DFT results

We ran vdW-DF3-opt1 on a Si(Ga) center (site 2 of 4) in In2Ga4P5As (P3m1) (1 out of 16) (remark: doubtful: it includes the strain energy of another functional's geometry) and found that its substitutional energy is 1.18 eV. We ran rev-vdW-DF2 on a Ba(Ca) center (site 2 of 3) in SrCa3Hf4O12 (Pm) (1 out of 6) (remark: doubtful: it includes the strain energy of another functional's geometry) and found that its substitutional energy is 0.65 eV. We ran N12 on the (100) surface plane of SrPtCuAs2 (P4/nmm) (4.3 Å thick film) (remark: doubtful: it includes the strain energy of another functional's geometry) and found that its surface energy σ is 0.69 J m-2. When the (110) surface plane of tetragonal rutile vanadium dioxide (6.4 Å thick film) is calculated with HSE12s, the maximum site-projected spin moment is 0.868 μB. When the (10-11) surface plane of Cu4Al (P-3m1) (9.0 Å thick film) is calculated with PBEsol, the surface energy σ is 1.50 J m-2. We ran PBEsol on a neutral Ge-on-Pd antisite in SrPdRhGe2 (P4/nmm) (30-atom cell) and found that its DOS within ~0.4 eV of EF is 0.378 states/eV per atom. We ran optB86b-vdW on a (101)-oriented slab of platinum silicide (about 8 Å thick, with cobalt in place of the outermost platinum) and found that its work function φ is 4.45 eV. When an Ir(W) center in WAlO4 (C2/m) (1 out of 6) is calculated with LDA, the net spin magnetization integrated over the cell is 1 μB and the maximum site-projected spin moment is 0.480 μB. We ran HSE06 on a neutral Sn(Ti) center in Ba3Ti2SnO9 (Cmm2) (30-atom supercell, elemental reference states) and found that its formation energy E_f is 5.03 eV. When the (10-10) surface plane of Hf3Rh2NiGa3 (P-62m) (18.4 Å thick film) is calculated with r²SCAN+rVV10, the work function φ is 4.13 eV. We ran MS-PBEl on the (001) surface of BaCuSn2 (Cmcm) (9.2 Å film) and found that its DOS within ~0.2 eV of EF is 0.534 states/eV per atom. We ran r²SCAN on the (100) surface plane of Ge2Si3 (C2/c) (8.7 Å slab, dangling bonds saturated with H) and found that its calculated Eg is 1.83 eV. We ran MS1 on the (110) surface of NbCo4Al5 (P4/mmm) (8.0 Å film) and found that its work function φ is 4.63 eV. We ran B3LYP on a Zr(Te) center in α-tellurium dioxide (P41212) (1 out of 8) and found that its calculated largest eigenvalue gap in the neighborhood of the Fermi level is 4.363 eV and its calculated occupied-unoccupied gap is 4.363 eV. When undoped TeO2 (α, P41212) is measured, the optical gap is 3.75 eV. We ran vdW-DF2 on the (110) surface of TiVCrMn (P4mm) (10.2 Å film) (remark: doubtful: the cells may be in different spin or electronic states, so their differences needn't come from the stated change) and found that its work function φ is 4.20 eV. We ran PBEsol on Hf2Zr3NbN6 (P4mm) and found that its DOS within ~0.4 eV of EF is 0.338 states/eV per atom. We ran LDA on a neutral Y vacancy in YMn2Ge2 (I4/mmm) (25-atom cell, from the pure elements) (remark: doubtful: it includes the strain energy of another functional's geometry) and found that its formation energy E_f is 4.45 eV. When a neutral Mo(Pd) center (5-fold site) in MoPd2Ge3 (Pmc21) (cell size N_atoms = 24) is calculated with HSE06, the DOS within ~0.4 eV of EF is 0.307 states/eV per atom. When CdGa2SnO6 (C2/c) is calculated with PBEsol, the E_form is -1.65 eV/atom. When Rb2Hg4ScAlTe8 (P222) is calculated with vdW-DF2, the atomic volume is 42.5 Å³ per atom. We ran PBEsol on Mg3ZrAu2 (Pmc21) and found that its unit-cell edge length a is 4.600 angstrom, its lattice parameter b is 8.449 angstrom, its c-axis length is 5.825 angstrom, its crystal density is 8.187 g/cm³, its mean nearest-neighbour (NN) spacing is 2.786 angstrom and its shortest interatomic distance is 2.716 angstrom. When Ga2AlIn3N6 (P1) is calculated with r²SCAN, the atomic volume is 13.2 Å³ per atom. We ran PET-OMAD-S (machine-learned potential) on the (110) surface plane of Ti4Ru5Si (P4/mmm) (8.6 Å thick film) and found that its surface energy σ is 2.46 J m-2. We ran r²SCAN on a neutral V(Fe) center in Hf3FeCo2 (P-3m1) (36-atom supercell, elemental reference states) and found that its formation energy E_f is 1.35 eV.